First-principles data

Crystal  Functional  b-axis κ_l at T = 300 K obtained by solving the BTE with the r²SCAN functional [W m⁻¹ K⁻¹]  r2SCAN BTE lattice thermal conductivity along c at 300 K [W m⁻¹ K⁻¹]  Phonon MFP at 50% of cumulative κ_L at 300 K from the Boltzmann transport equation with r2SCAN [nm]  Lattice contribution to the thermal conductivity at 300 K (directional average, single isotope per element, r2SCAN + BTE) [W m⁻¹ K⁻¹]  Four-phonon (4ph) share of scattering among the phonons responsible for heat transport at 300 K from the Peierls–Boltzmann equation in r2SCAN [%]  Highest directional κ_L at 300 K (r2SCAN) [W m⁻¹ K⁻¹]
calcio-olivine (Ca2SiO4)  r²SCAN  8.11  8.93  30.8  7.55  4.2  8.93